Relaxed structures from a DFT study of Sb on Ga's site at the coherent twin boundary on (111) in GaP (F-43m); a rotation twin

They can include metastable forms, forms that only their symmetry keeps from distorting, and reference structures, such as a clean host or a free molecule. Many lattices were held, and may come from another functional. Learned potentials proposed many of the starting structures, and made any amorphous part.

A periodic cell with the fault and a point defect at one site (143 Ga, 144 P and 1 Sb atoms), relaxed in r2SCAN:
288
Lattice="11.5961 -6.695 0 0 13.3901 0 0 0 37.8991" pbc="T T T"
P 5.803 -3.345 2.343
P 9.646 -3.331 2.304
P 0.006 0 2.337
P 3.877 0 2.337
P 7.736 0.004 2.343
P 1.942 3.353 2.337
P 5.835 3.366 2.3
P 9.676 3.35 2.344
P 0.007 6.693 2.344
P 3.875 6.693 2.343
P 7.742 6.7 2.343
P 1.941 10.014 2.303
Ga 7.737 -4.459 3.133
Ga 11.574 -4.444 3.069
Ga 5.808 -1.115 3.136
Ga 9.668 -1.113 3.132
Ga 7.743 2.236 3.132
Ga 3.909 2.253 3.063
Ga 1.941 5.582 3.136
Ga 5.81 5.582 3.132
Ga 9.67 5.58 3.137
Ga 0.009 8.925 3.133
Ga 3.873 8.924 3.132
Ga 1.941 12.239 3.068
P 11.386 -4.339 5.403
P 4.106 2.366 5.394
P 1.939 12.02 5.402
P 7.709 -4.452 5.503
P 5.805 -1.115 5.508
P 9.648 -1.095 5.503
P 7.772 2.242 5.503
P 1.941 5.578 5.507
P 5.831 5.603 5.503
P 9.672 5.58 5.508
P 0.002 8.895 5.503
P 3.88 8.896 5.502
Ga 7.738 -2.23 6.302
Ga 11.577 -2.18 6.301
Sb 1.949 1.119 6.309
Ga 5.868 1.115 6.3
Ga 9.672 1.115 6.298
Ga 11.572 4.412 6.301
Ga 3.903 4.518 6.3
Ga 7.74 4.465 6.302
Ga 1.941 7.809 6.301
Ga 5.806 7.813 6.297
Ga 9.611 7.809 6.302
Ga 3.904 11.108 6.3
P 9.668 -5.579 8.671
P 3.87 -2.234 8.67
P 7.734 -2.232 8.67
P 5.802 1.115 8.67
P 9.668 1.114 8.667
P 0.005 4.461 8.67
P 3.871 4.46 8.67
P 7.738 4.463 8.67
P 1.938 7.807 8.67
P 5.802 7.809 8.666
P 0.006 11.155 8.671
P 1.934 1.112 8.974
Ga 9.667 -3.347 9.471
Ga 3.906 -0.023 9.529
Ga 7.737 0 9.467
Ga 5.806 3.347 9.47
Ga 9.669 3.342 9.467
Ga 1.937 3.388 9.53
Ga 0.002 6.695 9.467
Ga 3.873 6.693 9.466
Ga 7.733 6.696 9.467
Ga 11.561 6.67 9.531
Ga 1.938 10.038 9.471
Ga 5.802 10.037 9.467
P 7.736 -0.003 11.846
P 9.663 3.343 11.846
P 0.001 6.696 11.846
P 3.868 6.697 11.846
P 7.729 6.692 11.846
P 5.803 10.038 11.846
P 9.668 -3.351 11.851
P 3.891 -0.016 11.894
P 5.797 3.344 11.851
P 1.935 3.372 11.894
P 11.574 6.679 11.894
P 1.935 10.044 11.851
Ga 7.734 -2.234 12.637
Ga 1.935 1.114 12.624
Ga 9.665 1.114 12.638
Ga 7.731 4.461 12.637
Ga 1.934 7.811 12.637
Ga 5.8 7.808 12.638
Ga 11.589 -2.222 12.658
Ga 5.815 1.115 12.658
Ga 11.592 4.447 12.659
Ga 3.876 4.474 12.658
Ga 9.65 7.811 12.659
Ga 3.873 11.142 12.658
P 9.658 -5.577 15.018
P 7.73 -2.232 15.003
P 11.591 -2.229 15.017
P 1.933 1.114 14.998
P 5.804 1.119 15.017
P 9.664 1.114 15.004
P 3.872 4.465 15.017
P 7.733 4.463 15.003
P 1.933 7.808 15.003
P 5.799 7.81 15.004
P 3.866 11.15 15.017
P 0.001 11.151 15.018
Ga 7.727 -4.461 15.798
Ga 1.934 -1.115 15.793
Ga 5.799 -1.117 15.794
Ga 9.658 -1.115 15.798
Ga 0.002 2.23 15.793
Ga 3.863 2.23 15.793
Ga 7.736 2.234 15.798
Ga 1.933 5.579 15.794
Ga 5.804 5.581 15.798
Ga 9.663 5.578 15.794
Ga 0 8.92 15.798
Ga 3.865 8.919 15.798
P 7.728 -4.461 18.162
P 1.932 -1.115 18.158
P 5.798 -1.115 18.159
P 9.661 -1.114 18.162
P 0 2.232 18.158
P 3.864 2.232 18.158
P 7.732 2.234 18.162
P 1.932 5.58 18.159
P 5.8 5.581 18.162
P 9.663 5.58 18.159
P -0.001 8.925 18.162
P 3.865 8.925 18.162
Ga 5.796 -3.345 18.948
Ga 9.663 -3.346 18.944
Ga 0 0.001 18.945
Ga 3.865 0.001 18.945
Ga 7.729 0.002 18.948
Ga 1.931 3.348 18.945
Ga 5.797 3.349 18.945
Ga 9.664 3.349 18.947
Ga -0.001 6.695 18.948
Ga 3.865 6.694 18.948
Ga 7.731 6.697 18.948
Ga 1.932 10.043 18.945
P 11.594 -6.693 21.31
P 5.795 -3.345 21.312
P 9.661 -3.345 21.309
P 3.863 0.002 21.309
P 7.727 0.003 21.312
P 11.593 0.001 21.312
P 1.93 3.349 21.31
P 5.795 3.349 21.31
P 9.661 3.35 21.311
P 3.863 6.696 21.311
P 7.728 6.697 21.312
P 1.93 10.044 21.31
Ga 9.661 -5.577 22.096
Ga 3.862 -2.229 22.096
Ga 7.728 -2.23 22.096
Ga 11.593 -2.23 22.097
Ga 1.93 1.118 22.096
Ga 5.795 1.118 22.097
Ga 9.661 1.118 22.097
Ga 3.862 4.465 22.097
Ga 7.728 4.465 22.096
Ga 11.594 4.465 22.096
Ga 1.93 7.813 22.096
Ga 5.795 7.813 22.097
P 9.66 -5.576 24.461
P 3.861 -2.228 24.461
P 7.727 -2.229 24.461
P 11.592 -2.228 24.461
P 1.929 1.119 24.461
P 5.794 1.119 24.461
P 9.66 1.119 24.461
P 3.861 4.466 24.461
P 7.727 4.466 24.461
P 11.592 4.467 24.461
P 1.929 7.814 24.461
P 5.794 7.814 24.462
Ga 7.727 -4.46 25.247
Ga 11.592 -4.46 25.247
Ga 1.929 -1.113 25.247
Ga 5.794 -1.113 25.247
Ga 9.659 -1.113 25.247
Ga 3.861 2.235 25.247
Ga 7.727 2.234 25.247
Ga 11.593 2.235 25.247
Ga 1.929 5.582 25.247
Ga 5.794 5.582 25.247
Ga 9.659 5.582 25.247
Ga 3.861 8.93 25.247
P 7.729 -4.46 27.61
P 11.594 -4.459 27.61
P 1.931 -1.113 27.61
P 5.796 -1.112 27.611
P 9.661 -1.113 27.611
P 3.863 2.235 27.61
P 7.729 2.235 27.611
P 11.594 2.235 27.61
P 1.93 5.582 27.611
P 5.796 5.582 27.611
P 9.661 5.583 27.61
P 3.863 8.93 27.61
Ga 5.796 -3.345 28.402
Ga 9.661 -3.344 28.403
Ga -0.001 0.004 28.4
Ga 3.862 0.003 28.401
Ga 7.729 0.003 28.402
Ga 11.594 0.003 28.402
Ga 1.931 3.35 28.401
Ga 5.796 3.35 28.404
Ga 9.661 3.35 28.402
Ga 3.864 6.698 28.402
Ga 7.728 6.698 28.402
Ga 1.931 10.045 28.403
P 5.798 -3.346 30.778
P 9.664 -3.345 30.78
P 0.002 0.003 30.776
P 3.864 0.003 30.777
P 7.732 0.002 30.778
P 1.933 3.348 30.777
P 5.798 3.35 30.78
P 9.664 3.35 30.778
P 0 6.698 30.778
P 3.866 6.697 30.778
P 7.731 6.697 30.778
P 1.933 10.045 30.78
Ga 7.731 -4.462 31.567
Ga 1.933 -1.114 31.567
Ga 5.797 -1.113 31.561
Ga 9.664 -1.113 31.567
Ga 0.001 2.234 31.567
Ga 3.866 2.233 31.568
Ga 7.732 2.233 31.567
Ga 1.934 5.58 31.562
Ga 5.799 5.582 31.567
Ga 9.666 5.582 31.561
Ga 0 8.929 31.567
Ga 3.867 8.928 31.567
P 7.733 -4.461 33.931
P 1.937 -1.113 33.931
P 5.798 -1.112 33.922
P 9.666 -1.112 33.931
P 0.004 2.234 33.931
P 3.869 2.234 33.932
P 7.736 2.234 33.931
P 1.937 5.577 33.923
P 5.803 5.582 33.93
P 9.671 5.584 33.922
P 0.003 8.928 33.931
P 3.869 8.927 33.931
Ga 9.667 -5.577 34.715
Ga 3.87 -2.23 34.715
Ga 7.729 -2.226 34.709
Ga 1.937 1.118 34.72
Ga 5.803 1.117 34.715
Ga 9.667 1.118 34.72
Ga 0.004 4.466 34.715
Ga 3.869 4.466 34.715
Ga 7.742 4.47 34.707
Ga 1.937 7.806 34.708
Ga 5.802 7.813 34.721
Ga 0.004 11.16 34.715
P 9.669 -5.575 37.08
P 3.871 -2.231 37.079
P 7.724 -2.221 37.07
P 1.939 1.118 37.086
P 5.806 1.119 37.079
P 9.67 1.119 37.088
P 0.005 4.466 37.079
P 3.874 4.465 37.079
P 7.752 4.474 37.068
P 1.939 7.797 37.07
P 5.805 7.813 37.088
P 0.008 11.159 37.08
Ga 9.654 -3.335 37.846
Ga 5.823 3.36 37.843
Ga 1.94 10.025 37.845
Ga 5.802 -3.344 37.873
Ga 0.004 0.001 37.868
Ga 3.875 0 37.868
Ga 7.735 0.005 37.873
Ga 1.939 3.353 37.868
Ga 9.674 3.351 37.874
Ga 0.006 6.694 37.873
Ga 3.873 6.693 37.873
Ga 7.741 6.699 37.873

A periodic cell with the fault and a point defect at one site (143 Ga, 144 P and 1 Sb atoms), relaxed in r2SCAN:
288
Lattice="11.5961 -6.695 0 0 13.3901 0 0 0 37.8991" pbc="T T T"
P 9.624 -3.322 2.293
P 3.866 0.003 2.339
P 7.723 0.008 2.344
P 11.591 0.002 2.348
P 1.927 3.352 2.341
P 5.822 3.37 2.301
P 9.662 3.351 2.345
P 3.86 6.697 2.347
P 7.729 6.702 2.345
P 11.586 6.698 2.338
P 1.927 10.03 2.32
P 5.789 10.046 2.344
Ga 7.724 -4.456 3.134
Ga 11.546 -4.437 3.055
Ga 5.796 -1.114 3.137
Ga 9.655 -1.109 3.133
Ga 7.728 2.239 3.134
Ga 11.593 2.234 3.137
Ga 3.899 2.254 3.065
Ga 1.928 5.582 3.139
Ga 5.797 5.586 3.134
Ga 9.656 5.581 3.138
Ga 3.858 8.929 3.135
Ga 1.928 12.259 3.088
P 11.314 -4.323 5.374
P 4.113 2.351 5.393
P 1.935 12.091 5.438
P 5.799 -1.117 5.509
P 9.636 -1.083 5.503
P 7.765 2.245 5.505
P 1.93 5.57 5.51
P 5.817 5.606 5.504
P 9.66 5.578 5.509
P 0.001 8.908 5.507
P 3.857 8.907 5.505
P 7.684 8.938 5.505
Ga 7.731 -2.231 6.303
Ga 11.556 -2.182 6.295
Ga 5.87 1.107 6.305
Ga 9.668 1.127 6.3
Sb 1.915 1.178 6.313
Ga 11.568 4.427 6.31
Ga 3.896 4.507 6.298
Ga 7.727 4.465 6.303
Ga 1.93 7.804 6.304
Ga 5.782 7.818 6.3
Ga 9.582 7.805 6.301
Ga 3.894 11.121 6.311
P 7.732 -2.24 8.672
P 5.803 1.106 8.674
P 9.668 1.105 8.669
P 0.003 4.446 8.667
P 3.866 4.447 8.669
P 7.733 4.454 8.671
P 1.935 7.798 8.672
P 5.798 7.799 8.669
P 9.665 7.801 8.671
P 0.001 11.146 8.677
P 3.869 11.144 8.678
P 1.942 1.081 8.974
Ga 9.663 -3.357 9.471
Ga 3.914 -0.04 9.539
Ga 7.738 -0.008 9.47
Ga 5.803 3.338 9.472
Ga 9.664 3.332 9.47
Ga 1.935 3.364 9.525
Ga 0.001 6.681 9.467
Ga 3.869 6.681 9.467
Ga 7.73 6.686 9.468
Ga 11.559 6.659 9.534
Ga 1.935 10.028 9.475
Ga 5.803 10.026 9.47
P 7.739 -0.01 11.849
P 9.664 3.335 11.849
P 0.004 6.687 11.846
P 3.869 6.688 11.847
P 7.731 6.685 11.848
P 5.805 10.03 11.849
P 9.67 -3.359 11.851
P 3.896 -0.024 11.902
P 5.799 3.336 11.853
P 1.936 3.36 11.89
P 11.575 6.672 11.898
P 1.937 10.036 11.855
Ga 7.737 -2.242 12.64
Ga 1.937 1.104 12.627
Ga 9.668 1.106 12.64
Ga 7.733 4.454 12.64
Ga 1.936 7.802 12.639
Ga 5.801 7.8 12.64
Ga 11.592 -2.231 12.657
Ga 5.819 1.109 12.663
Ga 11.593 4.44 12.661
Ga 3.876 4.464 12.658
Ga 9.651 7.804 12.661
Ga 3.876 11.134 12.663
P 7.734 -2.24 15.006
P 1.937 1.106 15.001
P 5.81 1.112 15.022
P 9.669 1.106 15.006
P 0 4.457 15.017
P 3.876 4.457 15.017
P 7.736 4.455 15.005
P 1.937 7.8 15.005
P 5.802 7.802 15.006
P 9.662 7.806 15.02
P 0.005 11.143 15.02
P 3.87 11.142 15.021
Ga 5.804 -1.124 15.797
Ga 9.663 -1.123 15.799
Ga 0.006 2.222 15.795
Ga 3.868 2.222 15.795
Ga 7.742 2.226 15.801
Ga 1.938 5.57 15.795
Ga 5.807 5.573 15.799
Ga 9.667 5.57 15.797
Ga 0.005 8.912 15.8
Ga 3.869 8.911 15.801
Ga 7.73 8.921 15.801
Ga 1.938 12.267 15.796
P 5.804 -1.124 18.162
P 9.667 -1.123 18.163
P 0.006 2.224 18.16
P 3.871 2.224 18.16
P 7.739 2.225 18.165
P 1.938 5.571 18.161
P 5.805 5.572 18.163
P 9.669 5.571 18.162
P 0.006 8.916 18.164
P 3.87 8.916 18.164
P 7.733 8.92 18.164
P 1.938 12.267 18.161
Ga 9.669 -3.355 18.947
Ga 3.871 -0.008 18.947
Ga 7.736 -0.007 18.95
Ga 1.938 3.339 18.947
Ga 5.804 3.339 18.947
Ga 0.005 6.685 18.949
Ga 3.871 6.686 18.95
Ga 7.737 6.688 18.95
Ga 1.938 10.035 18.947
Ga 0.005 13.382 18.947
Ga 9.671 3.34 18.95
Ga 5.801 10.035 18.95
P 9.667 -3.352 21.311
P 3.869 -0.004 21.312
P 7.734 -0.004 21.314
P 1.936 3.343 21.312
P 5.802 3.343 21.312
P 9.668 3.343 21.314
P 0.004 6.69 21.313
P 3.869 6.689 21.313
P 7.735 6.691 21.314
P 1.936 10.038 21.312
P 5.801 10.038 21.314
P 0.004 13.386 21.312
Ga 7.734 -2.236 22.098
Ga 1.936 1.112 22.098
Ga 5.801 1.112 22.099
Ga 9.667 1.112 22.099
Ga 0.003 4.458 22.099
Ga 3.869 4.458 22.099
Ga 7.734 4.459 22.098
Ga 1.936 7.807 22.098
Ga 5.801 7.806 22.099
Ga 9.667 7.807 22.099
Ga 0.004 11.154 22.099
Ga 3.868 11.155 22.099
P 9.665 -5.581 24.463
P 3.867 -2.233 24.463
P 7.733 -2.234 24.463
P 1.935 1.114 24.463
P 5.8 1.114 24.463
P 9.665 1.114 24.464
P 0.002 4.461 24.463
P 3.867 4.461 24.463
P 7.733 4.461 24.463
P 1.935 7.809 24.463
P 5.8 7.809 24.463
P 0.002 11.156 24.463
Ga 7.733 -4.465 25.249
Ga 1.934 -1.118 25.249
Ga 5.8 -1.118 25.249
Ga 9.665 -1.118 25.249
Ga 0.002 2.23 25.249
Ga 3.867 2.23 25.249
Ga 7.732 2.23 25.249
Ga 1.934 5.577 25.249
Ga 5.8 5.577 25.249
Ga 9.665 5.577 25.249
Ga 0.002 8.925 25.249
Ga 3.866 8.925 25.249
P 7.731 -4.463 27.612
P 1.933 -1.117 27.612
P 5.798 -1.116 27.612
P 9.663 -1.116 27.612
P 0 2.232 27.612
P 3.866 2.232 27.612
P 7.73 2.232 27.612
P 1.933 5.579 27.613
P 5.798 5.579 27.612
P 9.664 5.579 27.612
P 0 8.927 27.612
P 3.865 8.927 27.612
Ga 5.798 -3.348 28.404
Ga 9.663 -3.348 28.405
Ga 0 0 28.403
Ga 3.864 0.001 28.402
Ga 7.731 0 28.403
Ga 1.932 3.347 28.403
Ga 5.798 3.348 28.405
Ga 9.663 3.347 28.403
Ga -0.001 6.695 28.404
Ga 3.865 6.695 28.404
Ga 7.73 6.695 28.403
Ga 1.932 10.042 28.405
P 5.796 -3.346 30.78
P 9.662 -3.346 30.782
P 0 0.003 30.779
P 3.861 0.004 30.778
P 7.729 0.002 30.779
P 11.594 0.002 30.78
P 1.931 3.349 30.78
P 5.796 3.35 30.782
P 9.662 3.349 30.78
P 3.864 6.698 30.78
P 7.729 6.697 30.779
P 1.93 10.044 30.782
Ga 7.728 -4.462 31.568
Ga 11.595 -4.461 31.569
Ga 1.931 -1.114 31.569
Ga 5.793 -1.112 31.562
Ga 9.661 -1.113 31.569
Ga 3.863 2.234 31.569
Ga 7.729 2.233 31.569
Ga 11.594 2.233 31.57
Ga 1.931 5.581 31.565
Ga 5.796 5.582 31.569
Ga 9.663 5.582 31.563
Ga 3.864 8.929 31.57
P 7.725 -4.459 33.932
P 11.593 -4.46 33.933
P 1.928 -1.112 33.933
P 5.788 -1.109 33.923
P 9.658 -1.112 33.932
P 3.861 2.236 33.933
P 7.728 2.235 33.933
P 11.592 2.233 33.934
P 1.929 5.581 33.927
P 5.795 5.584 33.933
P 9.664 5.585 33.924
P 3.861 8.929 33.934
Ga 9.659 -5.576 34.716
Ga 3.861 -2.228 34.717
Ga 7.718 -2.223 34.706
Ga 11.593 -2.227 34.717
Ga 1.929 1.119 34.721
Ga 5.794 1.119 34.716
Ga 9.659 1.119 34.722
Ga 3.861 4.469 34.717
Ga 7.734 4.471 34.708
Ga 11.592 4.466 34.717
Ga 1.929 7.81 34.716
Ga 5.794 7.814 34.722
P 9.657 -5.571 37.08
P 3.858 -2.228 37.082
P 7.706 -2.217 37.066
P 11.589 -2.226 37.082
P 1.927 1.121 37.088
P 5.793 1.124 37.081
P 9.658 1.119 37.09
P 3.861 4.469 37.082
P 7.741 4.477 37.069
P 11.591 4.466 37.082
P 1.927 7.806 37.079
P 5.793 7.815 37.09
Ga 9.635 -3.329 37.839
Ga 5.811 3.364 37.844
Ga 5.788 -3.342 37.874
Ga 3.862 0.004 37.87
Ga 7.721 0.007 37.874
Ga 11.59 0.002 37.878
Ga 1.927 3.355 37.871
Ga 9.661 3.352 37.875
Ga 3.86 6.697 37.877
Ga 7.729 6.702 37.875
Ga 11.588 6.697 37.869
Ga 1.927 10.035 37.857

A periodic cell with the fault and a point defect at one site (143 Ga, 144 P and 1 Sb atoms), relaxed in r2SCAN:
288
Lattice="11.5961 -6.695 0 0 13.3901 0 0 0 37.8991" pbc="T T T"
P 9.628 -3.329 2.293
P 3.866 -0.002 2.337
P 7.725 0.004 2.342
P 11.592 -0.004 2.344
P 9.663 3.348 2.343
P 1.929 3.35 2.337
P 5.818 3.362 2.307
P 3.863 6.692 2.343
P 7.73 6.698 2.344
P 11.59 6.694 2.337
P 1.928 10.015 2.305
P 5.791 10.043 2.342
Ga 7.725 -4.46 3.132
Ga 11.554 -4.44 3.057
Ga 5.798 -1.117 3.135
Ga 9.656 -1.115 3.131
Ga 3.891 2.247 3.072
Ga 7.729 2.235 3.132
Ga 11.593 2.229 3.132
Ga 1.93 5.58 3.136
Ga 5.798 5.581 3.132
Ga 9.66 5.579 3.136
Ga 3.861 8.924 3.132
Ga 1.931 12.24 3.07
P 11.34 -4.316 5.38
P 4.071 2.341 5.411
P 1.942 12.033 5.407
P 5.8 -1.118 5.507
P 9.635 -1.087 5.502
P 7.756 2.245 5.503
P 11.589 2.203 5.502
P 1.931 5.576 5.507
P 5.818 5.596 5.502
P 9.665 5.58 5.507
P 3.866 8.895 5.502
P 7.69 8.934 5.503
Ga 7.731 -2.233 6.301
Ga 11.561 -2.174 6.298
Sb 1.903 1.127 6.312
Ga 5.857 1.109 6.304
Ga 9.659 1.122 6.298
Ga 11.57 4.417 6.3
Ga 3.89 4.508 6.302
Ga 7.732 4.466 6.301
Ga 1.93 7.808 6.302
Ga 5.789 7.808 6.298
Ga 9.596 7.811 6.297
Ga 3.902 11.107 6.304
P 9.671 -5.582 8.668
P 7.735 -2.234 8.67
P 5.805 1.114 8.673
P 9.668 1.113 8.667
P 0.005 4.457 8.668
P 3.87 4.459 8.671
P 7.737 4.462 8.67
P 1.936 7.806 8.67
P 5.802 7.806 8.667
P 0.006 11.156 8.67
P 3.871 11.152 8.673
P 1.95 1.106 8.977
Ga 9.667 -3.35 9.47
Ga 3.916 -0.03 9.536
Ga 7.74 -0.002 9.468
Ga 5.806 3.346 9.471
Ga 9.669 3.342 9.466
Ga 1.939 3.383 9.529
Ga 0.002 6.691 9.466
Ga 3.872 6.693 9.467
Ga 7.735 6.695 9.466
Ga 11.569 6.672 9.528
Ga 1.938 10.036 9.471
Ga 5.804 10.034 9.468
P 7.741 -0.005 11.847
P 9.666 3.342 11.845
P 0.004 6.694 11.846
P 3.871 6.695 11.847
P 7.733 6.691 11.846
P 5.806 10.036 11.847
P 9.672 -3.353 11.85
P 3.897 -0.019 11.899
P 5.8 3.342 11.851
P 1.937 3.37 11.893
P 11.579 6.679 11.893
P 1.938 10.042 11.851
Ga 7.738 -2.237 12.638
Ga 1.939 1.111 12.624
Ga 9.669 1.113 12.638
Ga 7.734 4.459 12.637
Ga 1.937 7.809 12.637
Ga 5.803 7.806 12.638
Ga 11.592 -2.224 12.659
Ga 5.82 1.113 12.661
Ga 11.595 4.446 12.658
Ga 3.879 4.472 12.658
Ga 9.654 7.809 12.658
Ga 3.877 11.139 12.661
P 9.662 -5.579 15.017
P 7.734 -2.235 15.003
P 11.594 -2.232 15.018
P 1.937 1.112 14.999
P 5.809 1.116 15.019
P 9.668 1.112 15.004
P 3.876 4.463 15.018
P 7.737 4.46 15.003
P 1.937 7.806 15.003
P 5.802 7.807 15.004
P 0.005 11.148 15.017
P 3.87 11.147 15.019
Ga 7.73 -4.464 15.798
Ga 1.937 -1.118 15.793
Ga 5.803 -1.12 15.795
Ga 9.662 -1.117 15.798
Ga 0.006 2.227 15.793
Ga 3.868 2.226 15.793
Ga 7.741 2.231 15.799
Ga 1.937 5.576 15.794
Ga 5.808 5.578 15.798
Ga 9.667 5.575 15.794
Ga 0.005 8.917 15.798
Ga 3.869 8.916 15.799
P 7.733 -4.465 18.161
P 1.937 -1.119 18.158
P 5.802 -1.12 18.16
P 9.665 -1.118 18.162
P 0.004 2.228 18.158
P 3.869 2.228 18.158
P 7.738 2.23 18.162
P 1.937 5.576 18.159
P 5.805 5.577 18.162
P 9.668 5.576 18.159
P 0.004 8.921 18.161
P 3.87 8.92 18.163
Ga 9.667 -3.351 18.945
Ga 0.005 -0.004 18.945
Ga 3.869 -0.003 18.945
Ga 7.734 -0.003 18.947
Ga 1.937 3.344 18.945
Ga 5.803 3.344 18.945
Ga 9.67 3.345 18.948
Ga 0.004 6.69 18.948
Ga 3.87 6.69 18.948
Ga 7.736 6.693 18.947
Ga 1.937 10.039 18.945
Ga 5.801 10.039 18.948
P 5.801 -3.349 21.312
P 9.667 -3.349 21.31
P 0.004 -0.002 21.31
P 3.869 -0.001 21.309
P 7.734 -0.001 21.311
P 1.936 3.346 21.309
P 5.802 3.346 21.31
P 9.668 3.346 21.312
P 0.004 6.693 21.311
P 3.87 6.693 21.312
P 7.735 6.694 21.311
P 1.937 10.041 21.309
Ga 9.668 -5.58 22.097
Ga 3.868 -2.233 22.096
Ga 7.735 -2.233 22.096
Ga 1.937 1.115 22.096
Ga 5.801 1.114 22.096
Ga 9.667 1.115 22.097
Ga 0.004 4.461 22.097
Ga 3.869 4.461 22.097
Ga 7.735 4.462 22.096
Ga 1.936 7.809 22.096
Ga 5.802 7.809 22.097
Ga 0.004 11.157 22.097
P 9.667 -5.58 24.461
P 3.869 -2.232 24.461
P 7.734 -2.232 24.461
P 1.936 1.116 24.46
P 5.802 1.116 24.461
P 9.667 1.115 24.461
P 0.004 4.463 24.461
P 3.869 4.463 24.461
P 7.734 4.463 24.461
P 1.936 7.811 24.461
P 5.802 7.811 24.462
P 0.004 11.158 24.461
Ga 7.735 -4.464 25.247
Ga 1.936 -1.116 25.246
Ga 5.801 -1.116 25.246
Ga 9.667 -1.117 25.247
Ga 0.004 2.232 25.247
Ga 3.869 2.231 25.246
Ga 7.734 2.231 25.247
Ga 1.936 5.579 25.247
Ga 5.802 5.579 25.247
Ga 9.667 5.579 25.247
Ga 0.004 8.927 25.247
Ga 3.868 8.926 25.247
P 7.733 -4.463 27.61
P 1.935 -1.116 27.609
P 5.8 -1.116 27.61
P 9.665 -1.116 27.61
P 0.002 2.232 27.61
P 3.868 2.232 27.609
P 7.733 2.232 27.61
P 1.935 5.579 27.61
P 5.8 5.579 27.61
P 9.665 5.579 27.61
P 0.002 8.927 27.61
P 3.867 8.927 27.61
Ga 5.799 -3.348 28.401
Ga 9.665 -3.348 28.403
Ga 0.002 0 28.4
Ga 3.866 0.001 28.4
Ga 7.733 0 28.401
Ga 1.935 3.347 28.4
Ga 5.8 3.347 28.403
Ga 9.665 3.347 28.401
Ga 0.001 6.695 28.401
Ga 3.868 6.695 28.401
Ga 7.733 6.695 28.401
Ga 1.934 10.042 28.403
P 5.798 -3.347 30.777
P 9.664 -3.347 30.78
P 0.001 0.001 30.776
P 3.863 0.002 30.775
P 7.731 0.001 30.777
P 1.933 3.347 30.776
P 5.798 3.348 30.78
P 9.664 3.347 30.778
P 0 6.695 30.777
P 3.866 6.696 30.777
P 7.731 6.696 30.777
P 1.933 10.043 30.78
Ga 7.73 -4.463 31.567
Ga 1.933 -1.115 31.567
Ga 5.796 -1.114 31.56
Ga 9.663 -1.115 31.566
Ga 0.001 2.232 31.567
Ga 3.865 2.232 31.566
Ga 7.731 2.232 31.567
Ga 1.933 5.578 31.562
Ga 5.798 5.58 31.567
Ga 9.665 5.58 31.562
Ga 0 8.927 31.567
Ga 3.866 8.927 31.567
P 7.728 -4.462 33.93
P 11.595 -4.463 33.931
P 1.931 -1.115 33.931
P 5.791 -1.112 33.92
P 9.661 -1.114 33.93
P 3.863 2.233 33.93
P 7.73 2.233 33.931
P 11.594 2.231 33.931
P 1.931 5.577 33.923
P 5.797 5.581 33.931
P 9.665 5.582 33.923
P 3.864 8.927 33.931
Ga 9.661 -5.579 34.714
Ga 3.864 -2.23 34.714
Ga 7.721 -2.226 34.705
Ga 11.595 -2.23 34.714
Ga 1.931 1.117 34.719
Ga 5.796 1.117 34.714
Ga 9.661 1.117 34.72
Ga 3.863 4.465 34.715
Ga 7.735 4.468 34.709
Ga 11.594 4.464 34.714
Ga 1.931 7.805 34.709
Ga 5.796 7.812 34.72
P 9.659 -5.576 37.079
P 7.711 -2.221 37.065
P 11.591 -2.231 37.079
P 1.93 1.117 37.086
P 5.796 1.12 37.079
P 9.66 1.117 37.087
P 3.864 4.465 37.079
P 7.74 4.472 37.072
P 11.593 4.462 37.079
P 1.929 7.797 37.071
P 5.795 7.812 37.087
P 3.86 11.158 37.079
Ga 9.639 -3.334 37.839
Ga 5.81 3.358 37.847
Ga 1.929 10.025 37.846
Ga 3.865 0 37.868
Ga 7.724 0.004 37.872
Ga 11.592 -0.003 37.873
Ga 9.663 3.35 37.873
Ga 1.93 3.352 37.868
Ga 3.863 6.694 37.873
Ga 7.731 6.699 37.874
Ga 11.591 6.694 37.867
Ga 5.791 10.045 37.872
